Calculated properties

We ran a mean-field microkinetic model on r2SCAN+rVV10//rev-vdW-DF2 (worse than guessing on published processes) on the Ru(acac)3/H2 thermal ALD process for Ru on Ru(10-11) (doses: 10 Pa for 2 s then 100 Pa for 10 s, with 5 s purges, acac: acetylacetonate) (remark: this model missed its lab check; the precursor already loosens a ligand as it lands; the model has no sink for the precursor's carbon, so any that stays limits growth; no growth of Ru; that may be false, as this functional puts deposition too far uphill) and found that its net Ru GPC at 200 °C is 0.00 atoms/nm².